Calculations on Au1 Ba1 Zn2 [R3m, rhombohedral] (using the BaCuZn₂ cell parameters) with HISS yield an electronic DOS in a window of about ±0.2 eV centered on the Fermi energy of 0.397 states/eV per atom and an average band velocity magnitude at E_F of 7.415 10⁵ m/s.

Calculations on Ba1 In1 Rh1 Sn1 [R3m, rhombohedral] with PBEsol yield an electronic DOS in a window of about ±0.2 eV centered on the Fermi energy of 0.656 states/eV per atom, an average band velocity magnitude at E_F of 4.491 10⁵ m/s, a Voigt–Reuss–Hill shear modulus of 23.14 GPa, a VRH Young's modulus of 61.15 GPa, a single-crystal elastic constant C11 of 104.5 GPa and a single-crystal elastic constant C12 of 57.16 GPa.

Calculations on Ca1 O2 Ru2 S4 [C2, monoclinic] with PBEsol yield an electronic DOS in a window of about ±0.2 eV centered on the Fermi energy of 0.623 states/eV per atom.

Calculations on Cu1 Hf2 Nb2 [I4/mmm, tetragonal] with OFR2 yield an electronic DOS in a window of about ±0.2 eV centered on the Fermi energy of 0.949 states/eV per atom.

Calculations on Li2AgZn [P4/mmm] (at 6 GPa) with SOGGA yield an electronic DOS in a window of about ±0.2 eV centered on the Fermi energy of 0.290 states/eV per atom.

Calculations on Al2 Co1 Y1 [Cmcm, orthorhombic] (using the YCoIn₂ cell parameters) with r2SCAN yield an electronic DOS in a window of about ±0.2 eV centered on the Fermi energy of 0.655 states/eV per atom.

With r2SCAN, we obtain for Co1 Ga3 Ni2 Zr3 [P6̄2m, hexagonal] (using the Zr₃CoNi₂Al₃ cell parameters) an electronic DOS in a window of about ±0.2 eV centered on the Fermi energy of 0.623 states/eV per atom.

Calculations on C2 Co1 Lu1 [Amm2, orthorhombic] with r²SCAN+SOC yield an electronic DOS in a window of about ±0.2 eV centered on the Fermi energy of 0.359 states/eV per atom.

With WC, we obtain for Mo3 Ta1 [Fm3̄m, cubic] an electronic DOS in a window of about ±0.2 eV centered on the Fermi energy of 0.494 states/eV per atom and an average band velocity magnitude at E_F of 6.860 10⁵ m/s.

With LDA, we obtain for Au4 In1 Sn3 [Pmm2, orthorhombic] (using the Au₄AgSn₃ cell parameters) (remark: doubtful: it relaxed to a cell whose proportions differ from the given one's by over 8%) an electronic DOS in a window of about ±0.2 eV centered on the Fermi energy of 0.306 states/eV per atom.

With HSE06, we obtain for Al1 Co3 Ga2 [P4/mmm, tetragonal] an electronic DOS in a window of about ±0.2 eV centered on the Fermi energy of 0.249 states/eV per atom, a Voigt–Reuss–Hill shear modulus of 121.5 GPa, a VRH Young's modulus of 304.4 GPa, a single-crystal elastic constant C11 of 341.2 GPa, a single-crystal elastic constant C12 of 137.1 GPa and a single-crystal elastic constant C13 of 137.2 GPa.

With OFR2, we obtain for Cu2 In1 Sb2 Sn1 [R3m, rhombohedral] (remark: doubtful: it relaxed to a cell whose proportions differ from the given one's by over 8%) an electronic DOS in a window of about ±0.2 eV centered on the Fermi energy of 0.351 states/eV per atom.

With r2SCAN, we obtain for Ga3 In1 P2 Sb2 [P3m1, trigonal] an electronic DOS in a window of about ±0.2 eV centered on the Fermi energy of 0.030 states/eV per atom.

With r²SCAN+rVV10, we obtain for Y2NiZnSi2 [Pmm2] (at 5 GPa) an electronic DOS in a window of about ±0.2 eV centered on the Fermi energy of 0.546 states/eV per atom.

With LDA, we obtain for cubic Mn₂FeGa (-3% biaxial (001) strain at constant perpendicular cell length) (remark: doubtful) an electronic DOS in a window of about ±0.2 eV centered on the Fermi energy of 1.152 states/eV per atom, an average band velocity magnitude at E_F of 1.242 10⁵ m/s, a near-E_F spin polarization of 80.58 % and a maximum spin magnetic moment on a single atom of 2.305 Bohr magnetons.

Calculations on In1 Pd5 [P6̄2m, hexagonal] (using the Ag₅In cell parameters) with PBEsol yield an electronic DOS in a window of about ±0.2 eV centered on the Fermi energy of 0.995 states/eV per atom, an orientationally averaged unscreened plasma frequency of 4.110 eV, an in-plane Drude plasma frequency of 4.336 eV, a c-axis Drude plasma frequency of 3.614 eV, a product of resistivity and electron mean free path, averaged over directions of 11.27 10⁻¹⁶ Ω m² and a resistivity–mean free path product in the basal plane of 9.775 10⁻¹⁶ Ω m².

Calculations on Zr6In2N [Fm-3m] with r2SCAN yield an electronic DOS in a window of about ±0.2 eV centered on the Fermi energy of 1.122 states/eV per atom.

With HSE06, we obtain for Hf4Nb4InSn [Cmmm] an electronic DOS in a window of about ±0.2 eV centered on the Fermi energy of 0.651 states/eV per atom.

With PBEsol, we obtain for Ag1 Nb1 Ti1 W1 [Pmmm, orthorhombic] (using the TiNbWRu cell parameters) an electronic DOS in a window of about ±0.2 eV centered on the Fermi energy of 0.806 states/eV per atom, an average band velocity magnitude at E_F of 4.078 10⁵ m/s, an orientationally averaged unscreened plasma frequency of 5.403 eV and a product of resistivity and electron mean free path, averaged over directions of 8.472 10⁻¹⁶ Ω m².

Calculations on Sc2N [P63mc] with rMS-RPBEl yield an electronic DOS in a window of about ±0.2 eV centered on the Fermi energy of 0.703 states/eV per atom.

Calculations on Ir2CoGa [P4/mmm] with optB86b-vdW (remark: not the ground state) yield an electronic DOS in a window of about ±0.2 eV centered on the Fermi energy of 1.353 states/eV per atom, an average band velocity magnitude at E_F of 2.272 10⁵ m/s, a near-E_F spin polarization of -38.81 % and a maximum spin magnetic moment on a single atom of 1.054 Bohr magnetons.

With rMGGAC, we obtain for Mg1 N1 Y3 [Pm3̄m, cubic] ((001) in-plane biaxial strain of +1.5%) (remark: doubtful: the average over energy may be far from the value at the Fermi level itself, and can even change the other way) an electronic DOS in a window of about ±0.2 eV centered on the Fermi energy of 0.630 states/eV per atom.

With r²SCAN+rVV10, we obtain for Ga5 Rh4 Ru1 [P4/mmm, tetragonal] an electronic DOS in a window of about ±0.2 eV centered on the Fermi energy of 0.263 states/eV per atom.

With rVV10, we obtain for TaSnPtS6 [Cm] an electronic DOS in a window of about ±0.2 eV centered on the Fermi energy of 0.380 states/eV per atom, a Voigt–Reuss–Hill shear modulus of 17.47 GPa, a VRH Young's modulus of 45.10 GPa and a Poisson's ratio (Hill) of 0.291.

With MVS, we obtain for Pb2Si3Ge5 [R3m] an electronic DOS in a window of about ±0.2 eV centered on the Fermi energy of 0.054 states/eV per atom.

With WC, we obtain for Se1 Ti3 [R3̄c, rhombohedral] an electronic DOS in a window of about ±0.2 eV centered on the Fermi energy of 1.317 states/eV per atom.

Calculations on In2 Ru1 [P4/mmm, tetragonal] with PBEsol yield an electronic DOS in a window of about ±0.2 eV centered on the Fermi energy of 0.446 states/eV per atom, an average band velocity magnitude at E_F of 7.422 10⁵ m/s, an orientationally averaged unscreened plasma frequency of 5.795 eV, an in-plane Drude plasma frequency of 6.166 eV, a c-axis Drude plasma frequency of 4.970 eV and a product of resistivity and electron mean free path, averaged over directions of 11.53 10⁻¹⁶ Ω m².

Calculations on C2 Hf1 Sc1 [P6₃/mmc, hexagonal] with HISS yield an electronic DOS in a window of about ±0.2 eV centered on the Fermi energy of 0.301 states/eV per atom.

With r2SCAN, we obtain for Ba1 Ge2 Y1 Zn2 [P3̄m1, trigonal] (using the BaCaZn₂Ge₂ cell parameters) an electronic DOS in a window of about ±0.2 eV centered on the Fermi energy of 0.589 states/eV per atom, an orientationally averaged unscreened plasma frequency of 2.891 eV, an in-plane Drude plasma frequency of 3.420 eV, a product of resistivity and electron mean free path, averaged over directions of 21.60 10⁻¹⁶ Ω m² and a resistivity–mean free path product in the basal plane of 15.93 10⁻¹⁶ Ω m².

Calculations on Ge1 Pd1 Te1 [F4̄3m, cubic] with r²SCAN-L yield an electronic DOS in a window of about ±0.2 eV centered on the Fermi energy of 0.180 states/eV per atom and an average band velocity magnitude at E_F of 5.182 10⁵ m/s.

With LDA, we obtain for F2 Na1 Se2 [C2/m, monoclinic] an electronic DOS in a window of about ±0.2 eV centered on the Fermi energy of 0.141 states/eV per atom, a Voigt–Reuss–Hill shear modulus of 15.21 GPa, a VRH Young's modulus of 40.04 GPa, a Poisson's ratio (Hill) of 0.316, a polycrystalline longitudinal sound velocity of 3.639 km/s and a S-wave velocity of the polycrystalline material of 1.888 km/s.

Calculations on Ba3 Ca1 [P4/mmm, tetragonal] with PBEsol (remark: doubtful: the average over energy may be far from the value at the Fermi level itself, and can even change the other way) yield an electronic DOS in a window of about ±0.2 eV centered on the Fermi energy of 1.461 states/eV per atom.